Be at the coincidence interface of Mo(001) with TiN(001), most stable site, one solute atom per 0.79 nm², matched at 8:9 surface cells, rotated by 45°, TiN strained by -0.7% and -0.7% / DFT (r2SCAN) (remark: an idealized interface, with no sites tried inside the TiN) / shortest Be–Mo interatomic distance involving the solute 2.53 Å / shortest Be–Ti interatomic distance involving the solute 2.60 Å / Bader charge of the Be solute 0.46 e / site volume of the Be solute from Voronoi tessellation 14.0 Å³
subsurface interstitial O under the N-terminated ε-TaN(10-11) surface, 1.2 O atoms/nm², most stable site up to 2.15 Å deep / rev-vdW-DF2 (remark: metastable, as a structure with a displaced host atom lies lower) / lowest of the three O normal-mode frequencies in a rigid host 432 cm-1 / frequency ν of the second stiffest of the three localized O modes with the host held fixed 655 cm-1 / ν_max(O) (highest of 3 modes, fixed host) 727 cm-1
gaseous AsMe2(NiPr2), name: (diisopropylamino)dimethylarsine / ωB97M-V without VV10//ωB97X-D3(BJ) / permanent dipole moment 0.87 D
Ru(0001) (clean), band of the C-H stretch of CH3 bonded to N (the lower in wavenumber of 2 such; 2 modes per cell) at the reacting site before the step SiMe3* → SiMe2* + Me* (earlier: SiMe3(NMe2) dissociates at its bond to NMe2), 1.0 nm² cell / DFT (PBEsol) / mean length of the bonds involved in the stretch 1.127 Å
bilayer of GaSe-type In2SeTe (Se-In-In-Te from the bottom) in AbbA CbbC stacking, sites lettered from the bottom, anions in capitals / optB86b-vdW (remark: not checked against measurements) / potential step (top vacuum minus bottom vacuum) 489.6 mV / interlayer C-mode frequency (rigid-layer approximation) 14.2 cm-1 / interlayer breathing frequency ω_LB in the rigid-layer model 20.8 cm-1
Pca2₁ Hf0.5Zr0.5O2 with Mg on 3.12% and W on 3.12% of the cation sites, stress-free, one quasi-random Hf15Zr15MgWO64 cell, uniform polarization reversal through the tetragonal structure / r2SCAN+rVV10 (remark: not checked against measurements; the tetragonal structure is no minimum here, so the path may pass by others) / activation barrier for ferroelectric switching 54.3 meV per formula unit / energy of the switched state referenced to the as-built state, dopants staying on the same sites 0.0 meV per formula unit / P_s along c (ΔP/2) 53.2 μC/cm2
coherently strained Al0.25Ga0.75N on GaN(0001), Ga atom (bonded to 3 N at 1.88 to 1.89 Å and 1 F at 2.19 Å; bonded to the added F; 0.9 Å into the GaN from the interface at the Ga face (0001) of GaN) at an N vacancy with added F (charge +2; 1.6 Å into the GaN from the interface at the Ga face (0001) of GaN) in a stack / PBEsol ΔSCF on HSE06 geometries (remark: atoms' shifts narrowly missed their lab check; one small model of the interface; the alloy is an ordered stand-in) / E_B(Ga 2p, with defect) − E_B(Ga 2p, same atom without defect) 1.41 eV / contribution of initial-state effects to the gallium 2p XPS shift compared with the same atom without the defect 1.39 eV / final-state component of the Ga 2p CLS vs. the same atom in the defect-free cell 0.02 eV
gas-phase dissociative ionization e⁻ + Mg(OH)(Me-amd) → Mg(Me-amd) + OH⁺ + 2 e⁻, Me-amd: N,N'-dimethylacetamidinato / CCSD(T)//ωB97X-D3(BJ) (remark: not checked against measurements) / thermochemical threshold at 0 K 17.90 eV
a-GaZnO (Ga:Zn = 2:1), Ga atom (bonded to 5 O; 2.58 Å from the defect) at interstitial H (charge -1; as a hydroxyl; nearest metals Ga at 2.4 Å, Ga at 2.6 Å, Ga at 2.8 Å, Ga at 2.9 Å and Ga at 3.1 Å) / LAK on r2SCAN geometries (remark: such values missed their lab check; a learned potential made the glass; metals trap two of the electrons) / ⁷¹Ga quadrupole coupling constant (C_Q) -16.8 MHz
a-InZnO (In:Zn = 1:5), Zn atom (bonded to 4 O; 3.52 Å from the defect) at an O vacancy (charge 0; the missing O was bonded to 1 In and 3 Zn; nearest metals In at 2.1 Å, Zn at 2.2 Å, Zn at 2.5 Å, Zn at 2.7 Å and Zn at 3.1 Å) / HSE06 on r2SCAN geometries (remark: such values missed their lab check; a learned potential made the glass; it may ionize in a larger cell) / C_Q (e²qQ/h) of ⁶⁷Zn 14.1 MHz
monoclinic HfO2 (P21/c), W on Hf's site next to a vacancy of O, charge +1, spin 1/2, on the O site with 4 Hf at a mean 2.20 Å, about C1 symmetry, nucleus: Hf with 7 O at 2.03 to 2.26 Å, 3.55 Å from the atom with the most spin / r2SCAN on HSE06 geometries (remark: hardly checked against measurements for such a metal; the isotropic part lacks core polarization) / isotropic hyperfine coupling constant of ¹⁷⁷Hf 9.29 MHz / ¹⁷⁷Hf anisotropic hyperfine parameter b (A∥ = a + 2b) 0.53 MHz
α-cristobalite SiO2(101) with 4.9 single silanols per nm², band of the umbrella of CH3 bonded to C (mixed with the bend of CH bonded to two C and Ru; C-C stretch of CH bonded to two C and Ru; 2 modes per cell) at the reacting site before the step O-Ru(EtCp)* + N2H4 → O-Ru(NHNH2)* + EtCpH (earlier: Ru(EtCp)(dmpd) binds at O-H and loses dmpd as Hdmpd; dmpd = 2,4-dimethylpentadienyl), 1.6 nm² cell / rev-vdW-DF2 (remark: such values missed their lab check in r2SCAN+rVV10) / intensity-weighted average harmonic wavenumber 1361 cm-1
zinc-blende GaSb (F-43m), vacancy of Ga next to interstitial H, charge -2, atom: Ga with 4 Sb at 2.63 to 2.69 Å, 4.2 Å from the defect / PBEsol ΔSCF on r2SCAN geometries (remark: such values missed their lab check, which had only other elements; one k-point can split like atoms by about 0.3 eV) / binding-energy shift of the Ga 2p photoemission peak from its position in the defect-free material -0.48 eV
a-GaZnO (Ga:Zn = 1:5), O atom (neighbours Ga at 1.85 Å (which has 3 O), Ga at 1.93 Å (5 O), Zn at 2.10 Å (4 O), Zn at 2.20 Å (4 O); 2.34 Å from the defect) at an O vacancy with one H 2.4 Å away (charge 0; as H on metal; the missing O was bonded to 1 Ga and 3 Zn; the metals nearest to the vacant site are Ga at 1.7 Å, Zn at 2.1 Å, Zn at 2.1 Å, Zn at 2.5 Å and Ga at 3.2 Å) / HSE06 on r2SCAN geometries (remark: not checked against measurements; a learned potential made the glass; this form is never the stable one in HSE06) / A_iso(¹⁷O) -59.8 MHz / ¹⁷O hyperfine coupling A_xx (smallest-magnitude principal value) -46.5 MHz / ¹⁷O hyperfine coupling A_yy (intermediate-magnitude principal value) -46.9 MHz / largest-magnitude principal value of the ¹⁷O hyperfine tensor -86.1 MHz
C on N's site with added H near the interface of SiO2 on the polar faces of GaN, 3.9 Å into the GaN from interface 1, the Ga face, (0001), of GaN against SiO2 / TASK (remark: one site in one model; shallow levels aren't counted) / stable charge state across the GaN band gap 0.00 e
Ge (Fd-3m), interstitial Li at the Lomer edge dislocation, Burgers vector 1/2⟨110⟩, line along ⟨110⟩, glide plane (001), core structure: 5/7 ring, one defect per 16.1 Å of line / HSE06 on r2SCAN geometries (remark: the same calculation in r2SCAN missed its lab check in Si; an electronic state is unsure; the crystal between the cell's cores is strongly sheared) / binding energy to the dislocation in charge state +1 (positive = attractive) 0.29 eV
the reaction HCl* → Cl* + H* on Ir(111) precovered with 7.8 Cl per nm², 1.03 nm² cell / rev-vdW-DF2 (remark: not checked against measurements; the search may have missed a lower arrangement of the layer) / reaction energy with each species adsorbed separately 0.00 eV
aluminium nitride, Mg_Al–Zr_Al center, charge +1, spin 1/2, about Cs symmetry, nucleus: N with 4 Al at 1.89 Å, 2.89 Å from the atom with the most spin, mean of 2 alike / PBEsol on HSE06 geometries / ¹⁴N Fermi contact hyperfine constant 1.50 MHz / dipolar hyperfine coupling T of ¹⁴N (A∥ = A_iso + 2T) 3.27 MHz / ¹⁴N NQCC 0.40 MHz / atomic spin population (Voronoi partitioning) 0.063 electrons
GaMe3 adsorbed on amorphous Ta2O5 with 4.7 OH per nm², coverage 0.79 per nm², intact / ωB97M-V//r2SCAN+rVV10 (remark: not checked against measurements; one small patch, and a learned potential made the glass; the surface is metastable, as it has a lower form) / electronic adsorption energy ΔE_ads, exothermic negative -1.18 eV
monoclinic gallium sesquioxide, point defect Co_Ga, on the Ga site with 6 O neighbours at a mean 2.00 Å, net spin 1 μB at charge +1 and 0 μB at charge 0 / HISS + one-dimensional multiphonon theory with HSE06 coupling (remark: the spin is unsure; the host also self-traps holes; such values missed their lab check badly, and real capture can be far faster) / direct multiphonon-emission cross section for valence-band hole capture at 300 K, q = 0 7.9e-17 cm²
zirconium disilicide (No. 63), point defect Sb_Zr, rich limits set by the pure elements or spontaneous vacancies, ignoring other compounds / optB86b-vdW on r2SCAN geometries (remark: not checked against measurements) / solution energy of Sb under Zr-rich conditions, relative to bulk Sb 5.06 eV / solution energy of Sb under Si-rich conditions, relative to bulk Sb 3.05 eV
Si(100)-(2×1), with one H on each dimer atom, reaction Si-H* + ZrI4 → Si-ZrI3* + HI (ligand exchange on a hydrogen-ended surface), 1.18 nm² cell / HSE06-D3(BJ)//r2SCAN+rVV10 (remark: its k-points omit Γ, so the gap may be too wide) / energy of the slab's lowest unoccupied state relative to the vacuum level after reaction and removal of any gas-phase product -3.79 eV
inward diffusion of S on Si/Ti-terminated TiSi2 (C54) (131), axes a < b < c, 1.4 S atoms/nm², from its most stable site on the surface to that 2.15 to 4.3 Å deep / BEEF-vdW + harmonic transition-state theory on rescaled rev-vdW-DF2 geometries and vibrations (remark: not checked against measurements; rough, as the saddle is mainly a motion of other atoms; the saddle leads to a state with a displaced host atom) / common logarithm of the first-order rate constant (s⁻¹) at 200 °C -45.0 / common logarithm of the first-order rate constant (s⁻¹) at 300 °C -34.9 / common logarithm of the first-order rate constant (s⁻¹) at 400 °C -27.9
a-GaZnO (Ga:Zn = 1:2), Ga atom (bonded to 4 O; 3.57 Å from the defect) at interstitial H (charge -1; as H on metal; nearest metals Zn at 1.6 Å, Zn at 1.6 Å, Ga at 3.0 Å, Zn at 3.5 Å and Zn at 3.6 Å) / DFT (r2SCAN) (remark: such values missed their lab check; a learned potential made the glass; usually not the lowest form at this charge; includes a lasting rearrangement of the glass) / ⁷¹Ga quadrupole coupling constant (C_Q) -15.4 MHz / quadrupole asymmetry parameter η 0.85
disilicon dinitride oxide, recoiling Si atom, sinoite structure, axes c < b < a, bonded to 3 N and 1 O, 200-atom cell at 0 K, kicked about 3° off [001], 12° from pointing at a bonded neighbour, on a line that passes 0.2 Å from the Si atom 4.8 Å ahead, one trajectory after a recoil of 22.6 eV / r2SCAN molecular dynamics / t(E_pot,max) 46.7 fs / PKA displacement at the potential energy maximum 0.76 Å / d_min(N–N) reached in the cell 1.47 Å / N–O distance of closest approach in the simulation cell 2.44 Å / N–Si distance of closest approach in the simulation cell 1.25 Å / d_min(O–O) reached in the cell 2.84 Å
fluorinated wurtzite ZnO(10-10), with 11.9 F per nm², ligand transfer F* + TiBr4 → Br* + TiFBr3, which hands Br to a top Zn atom (originally bonded to 4 F and 1 O), 1.34 nm² cell / HSE06-D3(BJ)//r2SCAN+rVV10 (remark: not checked against measurements; the surface is metastable, as it has a lower form) / ΔE_r from isolated reactants to desorbed products -0.94 eV / energy change from the separated reactants to the products as adsorbed, desorption not included -1.74 eV / energy to desorb the gaseous product 0.79 eV
wurtzite ZnO with 8.33% Ca on the cation sublattice, (0001) film at +3% biaxial strain, one quasi-random Zn44Ca4O48 cell, uniform polarization reversal through the layered hexagonal structure / DFT (PBEsol) (remark: not checked against measurements) / activation barrier for ferroelectric switching 100.5 meV per formula unit / energy of the switched state referenced to the as-built state, dopants staying on the same sites 0.0 meV per formula unit / P_s along c (ΔP/2) 67.8 μC/cm2
equilibrium [Ag(C3H2O4)(H2O)2]⁻ + C3H2O4²⁻ ⇌ [Ag(C3H2O4)2]³⁻ + 2 H2O in aqueous solution, ligand, in any protonation state: malonate / ωB97M-V/C-PCM//B3LYP-D4 with no outer waters (remark: the same calculation in ωB97M-V/SMD missed its lab check) / log10 of the association constant at 25 °C 4.0
the reaction Zn(C2H5)2* + WO2Cl2* → Zn(C2H5)2Cl* + WO2Cl* on W(110) / rev-vdW-DF2 (remark: this method missed its lab check; a pose with a barely broken bond is lower; the path's real top is probably higher; only an estimate, as no saddle converged) / barrier height from the separately adsorbed reactants 1.61 eV
single N atom inserted into amorphous TaC, in one cell, at the highest saddle of the easiest endless path, with nearby atoms C 1.46, Ta 1.93, Ta 1.96, Ta 2.46 Å away, without zero-point energy / RPBE on rescaled r2SCAN geometries (remark: not checked against measurements; for H in metallic glasses such barriers are mostly above the measured ones; a learned potential made the glass) / permeability activation energy E_Φ per atom referenced to N2(g) 2.33 eV
N_O with added H near the a-HfO2/a-In2O3 interface, 5.5 Å into the amorphous In2O3 from interface 1 / DFT (r2SCAN) (remark: one site in one model; shallow levels aren't counted; the passivant doesn't stay bonded at the defect; includes a wider rearrangement of the stack; a more oxidized form may be more stable) / only stable charge state within the gap of amorphous In2O3 6 e
amorphous Ta3N5 network, one Ar atom, at one cell's lowest site, centred 2.61 Å from the nearest atom of the undisturbed glass, closest contact Ar to N 2.70 Å / PBE0-D3(BJ) on r2SCAN+rVV10 geometries (remark: not checked against measurements; a learned potential made the glass; bonds of the glass change) / E(host + dissolved gas) − E(host) − E(free gas) 1.14 eV